{"compound": "Ho₂Co₃Ge₅", "space_group": "C2/c, no. 15", "method": "r²SCAN", "average partial charge on holmium by Bader partitioning [e]": 1.61, "average partial charge on cobalt by Bader partitioning [e]": -0.40, "average partial charge on germanium by Bader partitioning [e]": -0.41}
{"compound": "TlSi₃BO₈", "space_group": "P1̄, no. 2", "method": "r²SCAN", "average Bader volume of Tl [Å³]": 29.5, "average Bader volume of Si [Å³]": 2.7, "average Bader volume of B [Å³]": 1.1, "average Bader volume of O [Å³]": 16.0}